DFT results

| Crystal | Space group | Method | Magnetic moment [μB per atom] |
|---|---|---|---|
| cubic intermetallic MnFe<sub>3</sub> | Pm-3n, no. 223 | HSE06 hybrid DFT | 3.2 |